gaseous NbF4(OtBu)⁻, doublet, anion of: (tert-butoxo)tetrafluoroniobium by ωB97X-D3(BJ) -> widest F–Nb–O angle 113 deg